Calculated properties

* Cu$_{2}$HgSiTe$_{4}$ (Pmn2$_{1}$, no. 31): LDA (remark: doubtful: it includes the strain energy of another functional's geometry) energy of formation -0.07 eV/atom